Calculated properties

CsCl-type RuSi (Pm-3m), (111) surface, ending in half a plane of Si over Ru by r2SCAN meta-GGA => Δz of surface Si (positive away from the slab center) -0.21 Å
(110) AuAl surface (P21/m), outermost layer Al, subsurface Al and 2 Au by r2SCAN meta-GGA => Δz of surface Al (positive away from the slab center) -0.38 Å
(001) SrZnTi2O6 surface (C2/c), outermost layer half a plane of O, subsurface half a plane of O, Ti, O, SrZn, O, Ti, 2 O, 2 O and Ti by r2SCAN meta-GGA => Δz of surface O (positive away from the slab center) -0.95 Å
(001) BaAgScSe2S surface (Cmcm), outermost layer half a plane of BaAgS, subsurface Se by r2SCAN meta-GGA => Δz of surface Ba (positive away from the slab center) -0.42 Å, Δz of surface S (positive away from the slab center) 0.01 Å, Δz of surface Ag (positive away from the slab center) -0.04 Å